Calculated properties

compound  symmetry  case  theory  remark  result
RuAl  Pm-3m  atomic F_ads on the (110) face, surface: vicinal (5 4 -1) (no reconstruction), step-edge direction: [1-11], terrace width: 10.9 Å, coverage: 1 F per 10.3 Å of step  RPBE on rescaled PBEsol geometries  the same calculation in r2SCAN+rVV10 missed its lab check  step binding energy (most stable step site vs. most stable terrace site, positive if the step is favored) 0.67 eV; shift in step-edge energy per unit length for terrace-to-step transfer of fluorine -64 meV/Å; base-10 logarithm of the occupation of the most favourable step site relative to the most favourable terrace site (dilute Boltzmann approximation, 25 °C) 11.3; base-10 logarithm of the occupation of the most favourable step site relative to the most favourable terrace site (dilute Boltzmann approximation, 200 °C) 7.2; base-10 logarithm of the occupation of the most favourable step site relative to the most favourable terrace site (dilute Boltzmann approximation, 400 °C) 5.0
TiN  Fm-3m  adsorbed atomic O on the (100) surface, unreconstructed, with the step along [010], on the vicinal (501) surface with terraces 10.5 Å wide, one O per 8.4 Å of step  RPBE on rescaled PBEsol geometries  the same calculation in r2SCAN+rVV10 missed its lab check; a single point with large forces left, so relaxing it would change the energy  step binding energy (most stable step site vs. most stable terrace site, positive if the step is favored) 1.17 eV; shift in step-edge energy per unit length for terrace-to-step transfer of oxygen -137 meV/Å; base-10 logarithm of the occupation of the most favourable step site relative to the most favourable terrace site (dilute Boltzmann approximation, 25 °C) 19.8; base-10 logarithm of the occupation of the most favourable step site relative to the most favourable terrace site (dilute Boltzmann approximation, 200 °C) 12.5; base-10 logarithm of the occupation of the most favourable step site relative to the most favourable terrace site (dilute Boltzmann approximation, 400 °C) 8.8
NiAl  Pm-3m  atomic F_ads on the (110) face, surface: vicinal (5 4 -1) (no reconstruction), step-edge direction: [1-11], terrace width: 10.5 Å, coverage: 1 F per 9.9 Å of step  RPBE on rescaled PBEsol geometries  the same calculation in r2SCAN+rVV10 missed its lab check  step binding energy (most stable step site vs. most stable terrace site, positive if the step is favored) 0.56 eV; shift in step-edge energy per unit length for terrace-to-step transfer of fluorine -56 meV/Å; base-10 logarithm of the occupation of the most favourable step site relative to the most favourable terrace site (dilute Boltzmann approximation, 25 °C) 9.5; base-10 logarithm of the occupation of the most favourable step site relative to the most favourable terrace site (dilute Boltzmann approximation, 200 °C) 6.0; base-10 logarithm of the occupation of the most favourable step site relative to the most favourable terrace site (dilute Boltzmann approximation, 400 °C) 4.2
Cu  Fm-3m  atomic Si_ads on the (111) face, close-packed, square-faceted A steps separated by 12.4 Å terraces on unreconstructed vicinal (557), one Si for every 7.6 Å of step  RPBE on rescaled PBEsol geometries  the same calculation in r2SCAN+rVV10 missed its lab check  step binding energy (most stable step site vs. most stable terrace site, positive if the step is favored) 0.89 eV; shift in step-edge energy per unit length for terrace-to-step transfer of silicon -114 meV/Å; base-10 logarithm of the occupation of the most favourable step site relative to the most favourable terrace site (dilute Boltzmann approximation, 25 °C) 15.1; base-10 logarithm of the occupation of the most favourable step site relative to the most favourable terrace site (dilute Boltzmann approximation, 200 °C) 9.5; base-10 logarithm of the occupation of the most favourable step site relative to the most favourable terrace site (dilute Boltzmann approximation, 400 °C) 6.7